r2SCAN+U gives Ba2YWO6 (P42/m) a mean Bader basin volume (Ba) of 22.8 Å³, a mean Bader basin volume (Y) of 11.8 Å³, a mean Bader basin volume (W) of 9.5 Å³ and a mean Bader basin volume (O) of 13.8 Å³.

r2SCAN+rVV10 gives triclinic C<sub>16</sub>H<sub>11</sub>NO<sub>2</sub> (P-1) a mean Bader basin volume (C) of 10.3 Å³, a mean Bader basin volume (H) of 6.1 Å³, a mean Bader basin volume (O) of 17.4 Å³ and a mean Bader basin volume (N) of 14.9 Å³.

r²SCAN predicts that tetragonal MnAgAu<sub>2</sub> (I-4m2) has a mean Bader basin volume (Mn) of 11.6 Å³, a mean Bader basin volume (Ag) of 16.2 Å³ and a mean Bader basin volume (Au) of 19.9 Å³.

r²SCAN predicts that Dy2S3 (Pnma) has a mean Bader basin volume (Dy) of 15.4 Å³ and a mean Bader basin volume (S) of 25.5 Å³.

r²SCAN predicts that orthorhombic Y<sub>3</sub>AuC (Pnma) has a mean Bader basin volume (Y) of 16.9 Å³, a mean Bader basin volume (Au) of 41.7 Å³ and a mean Bader basin volume (C) of 20.6 Å³.

r²SCAN predicts that cubic HfTcRhSn (F-43m) has a mean Bader basin volume (Hf) of 12.7 Å³, a mean Bader basin volume (Tc) of 18.6 Å³, a mean Bader basin volume (Rh) of 18.8 Å³ and a mean Bader basin volume (Sn) of 16.7 Å³.

r2SCAN+rVV10 gives trigonal KGaPaBr<sub>6</sub> (P-31c) a mean Bader basin volume (K) of 22.4 Å³, a mean Bader basin volume (Ga) of 23.8 Å³, a mean Bader basin volume (Pa) of 20.9 Å³ and a mean Bader basin volume (Br) of 42.9 Å³.

r²SCAN predicts that orthorhombic YAg<sub>2</sub> (Imma) has a mean Bader basin volume (Y) of 17.1 Å³ and a mean Bader basin volume (Ag) of 24.4 Å³.

r²SCAN gives tetragonal La<sub>2</sub>VIr<sub>4</sub>Si<sub>3</sub> (P-4m2) a mean Bader basin volume (La) of 19.5 Å³, a mean Bader basin volume (V) of 10.7 Å³, a mean Bader basin volume (Ir) of 23.0 Å³ and a mean Bader basin volume (Si) of 12.0 Å³.

r²SCAN predicts that monoclinic Ag<sub>6</sub>Ga<sub>5</sub>Al (C2/m) has a mean Bader basin volume (Ag) of 18.2 Å³, a mean Bader basin volume (Ga) of 16.4 Å³ and a mean Bader basin volume (Al) of 12.2 Å³.

r²SCAN gives tetragonal Ti<sub>5</sub>NbRh<sub>2</sub> (I4/mmm) a mean Bader basin volume (Ti) of 11.7 Å³, a mean Bader basin volume (Nb) of 20.6 Å³ and a mean Bader basin volume (Rh) of 23.4 Å³.

r²SCAN predicts that LaY2Ag2Al7 (R-3m) has a mean Bader basin volume (La) of 22.8 Å³, a mean Bader basin volume (Y) of 17.0 Å³, a mean Bader basin volume (Ag) of 23.8 Å³ and a mean Bader basin volume (Al) of 19.3 Å³.

r²SCAN gives Ca2Pt6AsP (Pmmn) a mean Bader basin volume (Ca) of 13.3 Å³, a mean Bader basin volume (Pt) of 22.3 Å³, a mean Bader basin volume (As) of 16.9 Å³ and a mean Bader basin volume (P) of 13.1 Å³.

r²SCAN predicts that monoclinic Ag<sub>2</sub>TeO<sub>3</sub> (P2<sub>1</sub>/c) has a mean Bader basin volume (Ag) of 18.4 Å³, a mean Bader basin volume (Te) of 16.7 Å³ and a mean Bader basin volume (O) of 12.7 Å³.

r2SCAN+U gives monoclinic Cs<sub>2</sub>K<sub>4</sub>Fe<sub>2</sub>O<sub>5</sub> (C2/m) a mean Bader basin volume (Cs) of 35.3 Å³, a mean Bader basin volume (K) of 19.8 Å³, a mean Bader basin volume (Fe) of 16.4 Å³ and a mean Bader basin volume (O) of 18.6 Å³.

r²SCAN predicts that orthorhombic FeCo<sub>2</sub>Pt<sub>6</sub> (Fmmm) has a mean Bader basin volume (Fe) of 9.4 Å³, a mean Bader basin volume (Co) of 9.9 Å³ and a mean Bader basin volume (Pt) of 16.4 Å³.

r²SCAN gives trigonal Sc<sub>2</sub>Rh<sub>3</sub>Sn (P-3m1) a mean Bader basin volume (Sc) of 9.9 Å³, a mean Bader basin volume (Rh) of 20.5 Å³ and a mean Bader basin volume (Sn) of 17.3 Å³.

r²SCAN gives monoclinic B<sub>4</sub>PoO<sub>8</sub> (C2/c) a mean Bader basin volume (B) of 1.1 Å³, a mean Bader basin volume (Po) of 15.5 Å³ and a mean Bader basin volume (O) of 11.6 Å³.

r²SCAN predicts that orthorhombic CuGe<sub>3</sub>Se<sub>4</sub> (Pmn2<sub>1</sub>) has a mean Bader basin volume (Cu) of 14.9 Å³, a mean Bader basin volume (Ge) of 19.4 Å³ and a mean Bader basin volume (Se) of 27.6 Å³.

r²SCAN gives tetragonal ScCo<sub>4</sub>Sn<sub>6</sub> (I-42m) a mean Bader basin volume (Sc) of 12.8 Å³, a mean Bader basin volume (Co) of 14.3 Å³ and a mean Bader basin volume (Sn) of 22.0 Å³.

r²SCAN predicts that SrNi4P2 (Cmmm) has a mean Bader basin volume (Sr) of 17.9 Å³, a mean Bader basin volume (Ni) of 12.0 Å³ and a mean Bader basin volume (P) of 19.2 Å³.

r2SCAN+rVV10 predicts that Fr6H5Br (C2/m) has a mean Bader basin volume (Fr) of 47.3 Å³, a mean Bader basin volume (H) of 20.8 Å³ and a mean Bader basin volume (Br) of 44.9 Å³.

r2SCAN+rVV10 gives CsRbTlSb (Imm2) a mean Bader basin volume (Cs) of 40.0 Å³, a mean Bader basin volume (Rb) of 32.0 Å³, a mean Bader basin volume (Tl) of 43.0 Å³ and a mean Bader basin volume (Sb) of 53.2 Å³.

r²SCAN gives LaCeO2Se (P3m1) a mean Bader basin volume (La) of 19.8 Å³, a mean Bader basin volume (Ce) of 19.2 Å³, a mean Bader basin volume (O) of 15.2 Å³ and a mean Bader basin volume (Se) of 32.4 Å³.

r²SCAN predicts that tetragonal Y<sub>2</sub>Ge<sub>2</sub>O<sub>7</sub> has a mean Bader basin volume (Y) of 12.3 Å³, a mean Bader basin volume (Ge) of 7.9 Å³ and a mean Bader basin volume (O) of 14.8 Å³.

r2SCAN+U gives monoclinic Ra<sub>3</sub>Y<sub>2</sub>Cu<sub>2</sub>PtO<sub>10</sub> (C2/m) a mean Bader basin volume (Ra) of 25.5 Å³, a mean Bader basin volume (Y) of 12.6 Å³, a mean Bader basin volume (Cu) of 10.7 Å³, a mean Bader basin volume (Pt) of 12.0 Å³ and a mean Bader basin volume (O) of 13.4 Å³.

r²SCAN gives tetragonal Pd<sub>7</sub>ZnSb<sub>2</sub> (I4/mmm) a mean Bader basin volume (Pd) of 17.7 Å³, a mean Bader basin volume (Zn) of 11.6 Å³ and a mean Bader basin volume (Sb) of 18.9 Å³.

r2SCAN+U gives orthorhombic SrLaMnFeO<sub>6</sub> (Pmma) a mean Bader basin volume (Sr) of 15.1 Å³, a mean Bader basin volume (La) of 17.2 Å³, a mean Bader basin volume (Mn) of 6.7 Å³, a mean Bader basin volume (Fe) of 7.0 Å³ and a mean Bader basin volume (O) of 11.7 Å³.

r²SCAN predicts that Pd3Zn3Si (R-3m) has a mean Bader basin volume (Pd) of 17.5 Å³, a mean Bader basin volume (Zn) of 12.8 Å³ and a mean Bader basin volume (Si) of 15.2 Å³.

r²SCAN predicts that cubic Ta<sub>6</sub>CrAl (Pm-3) has a mean Bader basin volume (Ta) of 18.2 Å³, a mean Bader basin volume (Cr) of 14.5 Å³ and a mean Bader basin volume (Al) of 14.0 Å³.

r²SCAN predicts that triclinic Ba<sub>3</sub>Al<sub>4</sub>O<sub>9</sub> (P-1) has a mean Bader basin volume (Ba) of 26.2 Å³, a mean Bader basin volume (Al) of 3.5 Å³ and a mean Bader basin volume (O) of 17.9 Å³.

r²SCAN predicts that tetragonal Sr<sub>2</sub>Rh<sub>4</sub>GeAs<sub>3</sub> (P-4m2) has a mean Bader basin volume (Sr) of 17.1 Å³, a mean Bader basin volume (Rh) of 19.6 Å³, a mean Bader basin volume (Ge) of 16.4 Å³ and a mean Bader basin volume (As) of 19.1 Å³.